Computed values

AM05 run on orthorhombic Ti2NbIn(001) surface (Cmcm), 4.7 Å film (remark: doubtful: the cells may differ in a second way, such as a distortion that only some of them made, so their differences needn't come from the stated change) finished: work function φ = 3.98 eV